Computed values

Task: estimate the HSE06 result for α2-Ti₃Al (101̄0) (19.7 Å film) (remark: doubtful).
Answer: work function φ 3.39 eV

Q: What does vdW-DF-cx give for RhNi₃ (111) in Pm3̄m (8.2 Å film)?
A: The work function φ is 4.98 eV.

Task: estimate the HSE06 result for the (110) surface of Ti4Nb4Rh in I4/mmm (13.6 Å film).
Answer: work function φ 4.86 eV

Task: estimate the r2SCAN result for Ta₃W₄ (001) in I4/mmm (11.3 Å film).
Answer: work function φ 4.14 eV

Q: What does mBEEF give for a (100) film of Ta6Nb (about 10 Å thick ({210} on the underlying cubic axes))?
A: The work function φ is 4.08 eV.

Task: estimate the vdW-DF2 result for ordered Hf₀.₄Zr₀.₆N (001) in I4/mmm (11.3 Å film) (remark: doubtful).
Answer: work function φ 2.89 eV

Q: What does r2SCAN give for the (10-11) surface of Ti10Sn7 in P-31m (8.7 Å film)?
A: The work function φ is 3.82 eV.

Task: estimate the WC result for Y₂Al (001) in Pnma (18.7 Å film).
Answer: work function φ 3.38 eV

Q: What does r2SCAN give for Au₂SnBi₂ (010) in P2₁/m (6.5 Å film)?
A: The work function φ is 4.17 eV.

Task: estimate the HSE12s result for the (100) surface of Ca2Ir2In in P4/mbm (10.3 Å film).
Answer: work function φ 2.82 eV

Q: What does rVV10 give for a nanosheet of ordered Hf₀.₈Zr₀.₂S₀.₂Te₁.₈ in Cm (2 layers)?
A: The work function φ is 4.95 eV.

Task: estimate the HSE12s result for the (10-10) surface of MoPd2Au2 in P-3m1 (9.7 Å film).
Answer: work function φ 4.61 eV

Q: What does r2SCAN give for the (110) surface of Fe4CoPd2Ni in P4mm (7.5 Å film)?
A: The work function φ is 4.63 eV.

Task: estimate the HSE06 result for a (100) surface slab of BaPd₂Sb₂ (about 7 Å thick).
Answer: work function φ 3.82 eV

Task: estimate the HSE06 result for TiV₃ (110) in Cmcm (9.9 Å film).
Answer: work function φ 3.41 eV

Q: What does HSE06 give for YZr₂N₃ (112̄0) in P3̄m1 (9.8 Å film)?
A: The work function φ is 2.76 eV.